| compound | space group | method | energy spacing of the two uppermost valence bands [eV] |
|---|---|---|---|
| trigonal Ag2TiF6 | P-31m | r2SCAN | 0.01 |